{"formula": "rutile-type TiO2 with 1 La and 1 V substituted on the Ti sublattice per 8-formula-unit cell", "case": "most stable arrangement identified, P1 cell fully relaxed at 0 GPa", "xc": "r2SCAN+rVV10", "remark": "not checked against measurements; the rutile cell is partly reconstructed", "largest displacement of O from its ideal site [Å]": 0.57}
{"formula": "initially bare Cu(100), after adsorbing 15.8 Br per nm²", "case": "reaction 1/2 Br2(g) → Br(surface), 1.01 nm² cell", "xc": "r2SCAN+rVV10", "remark": "this method missed its lab check; a rebuilt layer, which a real surface needn't reach", "mean reaction energy (from zero up to this coverage) [eV]": -1.40, "mean reaction energy (from 11.8 per nm² up to this coverage) [eV]": -0.76}
{"formula": "α-cristobalite SiO2(101) with 4.9 single silanols per nm²", "case": "reaction O-H* + MoO2Cl2 → O-MoO2Cl* + HCl at a full inhibitor layer of (dimethylamino)trimethylsilane (bound by SiMe3(NMe2) + H* → SiC3H9* + C2H7N; 2.5 per nm²), 1.63 nm² cell", "xc": "r2SCAN+rVV10", "reacting H-Cl distance at the transition state [Å]": 1.72, "reacting Mo-O distance at the transition state [Å]": 1.99, "reacting O-H distance at the transition state (shortest of 3) [Å]": 1.03, "reacting O-H distance at the transition state (longest of 3) [Å]": 1.60, "reacting Mo-Cl distance at the transition state [Å]": 2.66}
{"formula": "amorphous Si3N4 surface with 4.3 NH2 nm⁻² and 4.3 NH nm⁻²", "case": "reaction N-H* + MoCl5 → N-MoCl4* + HCl at a full inhibitor layer of 2,2,6,6-tetramethyl-3,5-heptanedione (enol) (bound by Hthd + NH2* → C11H19O2* + NH3; 1.7 per nm²), less one molecule per cell,, simulation cell cross-section 1.16 nm²", "xc": "HSE06-D3(BJ)//r2SCAN+rVV10", "remark": "not checked against measurements; an unconfirmed saddle; its edge-sharing tetrahedra may be unusually reactive; its electronic state is in doubt; one patch of a glass that a learned potential made; the adsorbed precursor is ionized, so this holds only at about one per cell; the reference layer relaxed to a lower form; the slab has a lower form", "activation barrier (from the adsorbed state) [eV]": -0.30}
{"formula": "diamond cubic Si", "sg": "Fd-3m", "case": "C on Si's site next to Zn on Si's site, charge -1, spin 1/2, about Cs symmetry, nucleus: C with 3 Si at 1.93 to 1.94 Å and 1 Zn at 2.12 Å, part of the defect, 3.99 Å from the atom with the most spin", "xc": "r2SCAN on HSE06 geometries", "remark": "in a test radical the isotropic part was over 25% off the all-electron value", "isotropic ¹³C hyperfine coupling a [MHz]": -0.68, "axial ¹³C hyperfine coupling b (A∥ = a + 2b) [MHz]": 1.26}
{"formula": "Ca-Cd-Sn compound CaCdSn", "sg": "P-62m", "case": "DFT-r2SCAN optimised crystal structure", "xc": "PBEsol + Boltzmann transport with a constant mean free path", "remark": "the same calculation in r2SCAN missed its lab check; the mean Hall coefficient's sign depends on the scattering that is assumed", "ordinary weak-field Hall coefficient at 295 K (negative if electron-like) (field along a) [×10⁻¹⁰ m³/C]": -24.7, "ordinary weak-field Hall coefficient at 295 K (negative if electron-like) (field along c) [×10⁻¹⁰ m³/C]": -17.0, "ordinary weak-field Hall coefficient at 295 K (negative if electron-like) (averaged over directions) [×10⁻¹⁰ m³/C]": -22.1}
{"formula": "2H-AlN", "case": "Zr dopant on an Al site, spin magnetic moments of 0 and 1 μB in charge states +1 and 0, respectively", "xc": "r2SCAN", "mass-weighted displacement ΔQ between the charge states (+1/0) [amu^½ Å]": 1.75, "largest displacement of an atom between the charge states (+1/0) [Å]": 0.16}
{"formula": "gaseous TeBr3⁺", "case": "cation of: tellurium tribromide", "xc": "ωB97M-V//ωB97X-D3(BJ)", "ground-state spin multiplicity": 1}
{"formula": "C2H4* + O* → CH2CH* + OH* on Mo(110)", "xc": "optB88-vdW//rev-vdW-DF2", "remark": "the same calculation in rev-vdW-DF2 missed its lab check", "activation barrier from the separately adsorbed reactants [eV]": 1.50}
{"formula": "amorphous phase of In-Ga-Zn-O with 1:1:4 cation stoichiometry", "case": "O atom (bonded to 4 Zn; 3.74 Å from the defect) at an O vacancy (charge +2; the missing O was bonded to 2 Ga and 1 Zn; nearest metals Zn at 2.6 Å, Ga at 3.0 Å, Zn at 3.1 Å, Ga at 3.1 Å and In at 3.1 Å)", "xc": "r2SCAN", "remark": "not checked against measurements; a learned potential made the glass; includes a lasting rearrangement of the glass; without the cell's charged background, about 0.2 eV higher per unit of positive charge; with the core hole its sign may differ", "initial-state O 1s binding-energy shift (relative to its element's mean in the defect-free film) [eV]": 0.25, "initial-state O 1s binding-energy shift (relative to the same atom without the defect) [eV]": -0.02}
{"formula": "hydrogenated amorphous silicon carbon nitride (SiCN:H) with 39 at.% H (model composition Si36N22C28H54)", "case": "one HCl molecule, site of lowest insertion energy in one supercell, nearest atom of the unperturbed glass 2.37 Å from its center, tightest contact H–N 2.00 Å", "xc": "rev-vdW-DF2 on r2SCAN+rVV10 geometries", "remark": "not checked against measurements; the glass is a bond-switching model; for the intact gas, which may also react with the glass", "solution energy (from the free gas, negative if bound) [eV]": -0.34}
{"formula": "amorphous InGaZnO4 containing an Cl_i defect", "case": "at a site where it relaxes in charge state -1 to a chloride ion with Cl–In bond lengths of 2.57, 2.71 and 2.99 Å, Fermi level at the CBM, relative to ½Cl2", "xc": "HSE06", "remark": "a learned potential made the glass; not checked against measurements; one site in one model", "formation energy (charge -1) [eV]": -1.04}
{"formula": "alpha-Al2O3", "sg": "R-3c", "case": "Y dopant on an Al site, charge 0, atom: O with 3 Al at 1.81 to 1.95 Å and 1 Y at 2.06 Å, 2.1 Å from the defect", "xc": "r2SCAN", "Bader charge of O (ground state) [e]": -1.60, "change in the Bader charge of O (from the perfect crystal) [e]": 0.07}
{"formula": "amorphous-phase Ga2O3", "case": "O atom (bonded to 3 Ga; 3.25 Å from the defect) at an O vacancy (charge 0; the missing O was bonded to 3 Ga; nearest metals Ga at 1.6 Å, Ga at 1.6 Å, Ga at 1.9 Å, Ga at 3.4 Å and Ga at 3.5 Å)", "xc": "HSE06 on r2SCAN geometries", "remark": "such values missed their lab check; a learned potential made the glass", "quadrupole coupling C_Q of ¹⁷O [MHz]": 5.47}
{"formula": "cleavage of the Si–O bond of the borosilicate glass model cluster Si(OH)3-OB(OH)3⁻ by aqueous HF", "case": "3 additional explicit water molecules, 1 M etchant, associative pathway, not the lowest path found", "xc": "PBE0-D3(BJ)/SMD//B3LYP-D4", "remark": "this method missed its lab check", "Gibbs energy barrier at 25 °C (largest rise from the reactants or any minimum reached first) [kJ/mol]": 65.4}
{"formula": "CH3CH2CH2/HfSi(210) adsorption system (Si-terminated surface, crystal axes chosen so that b < c < a)", "xc": "optB88-vdW//rev-vdW-DF2", "remark": "the same calculation in rev-vdW-DF2 missed its lab check", "formation energy (against CH4(g) and H2(g)) [eV]": 1.64}